Simulation summary

DFT-PBEsol gives ReSTe (R3m) (under an applied pressure of 1.5 GPa) a DOS near EF (about ±0.2 eV) of 0.715 states/eV per atom and an avg. Fermi velocity vF of 3.391 10⁵ m/s.